At the PET-OMat-S (machine-learned potential) level, Ge substituting for Bi in Au5CuBi (P4/mmm) (1 in 4) shows a ΔE_sub of 0.45 eV.

At the SG4 level, Ti₄CuSi₄(010) (C2/m, No. 12) (7.2 Å slab) shows a theoretical bandgap of 0.00 eV.

According to DFT (PBEsol), P substituting for Te in Pt2Bi3Te (P-3) (1 in 6) has a ΔE_sub of 0.50 eV.

At the DFT-LDA level, a 2D sheet of Pt₃S₂TeSe₃ (remark: doubtful: it includes the strain energy of another functional's geometry) shows an E_form of -0.34 eV per atom.

According to HSE06 hybrid DFT, La₂Ni(110) (C2/m, No. 12) (3.5 Å slab) has a work function of 2.49 eV.

At the mBEEF level, substitutional nickel on the palladium site (site 3 of 4) in CaMg₂Pd₉ (P4/mmm, No. 123) (1/18 substitution) (remark: doubtful: it includes the strain energy of another functional's geometry) shows a ΔE_sub of 0.40 eV.

According to r2SCAN meta-GGA, substitutional copper on the iron site in ZrFe₃B₂ (P6/mmm, No. 191) (1/18 substitution) has a ΔE_sub of 0.89 eV.

At the r2SCAN+rVV10 level, La2Ni2O5 (P42/m) shows an electron effective mass of 2.12 m0.

According to MS0, HfInSe₂(112̄0) (R3m, No. 160) (7.2 Å slab) has a work function of 4.14 eV.

At the r2SCAN meta-GGA level, MgCo₄Ge₆(100) (I4̄2m, No. 121) (9.1 Å slab) shows a mean nearest-neighbour distance of 2.353 Å, a distance between the top and bottom atomic planes of the slab of 8.156 Å and a closest atom–atom distance of 2.268 Å.

According to DFT (PBEsol), WRu₃(100) (I4/mmm, No. 139) (9.5 Å slab) has a work function of 4.78 eV.

At the r2SCAN meta-GGA level, a (110)-oriented film of Fr₃Bi (~10 Å thick) shows a work function of 2.23 eV.

According to MACE-MPA-0 (machine-learned potential), neutral interstitial germanium in BaGeAs₂O₈ (C2/m, No. 12) (36-site supercell, all Δμ = 0 relative to the elemental phases) has an E_f of 0.58 eV.

According to r2SCAN+SOC, BaRhCu₂(112̄0) (R3m, No. 160) (6.4 Å slab) has a work function of 3.06 eV.

At the r2SCAN meta-GGA level, a neutral Sb-on-Au antisite (next to 5 In and 3 Sb) in Au4In3Sn3Sb2 (Cm) (36-atom cell) shows an average outward breathing displacement of the defect's nearest neighbours of 0.187 Å and a largest displacement of a host atom of 0.363 Å.

According to GW (G0W0@PBEsol), ordered Mg₀.₅Cd₀.₅Se₀.₅Te₀.₅(112̄0) (R3m, No. 160) (4.4 Å slab) has a theoretical bandgap of 4.44 eV.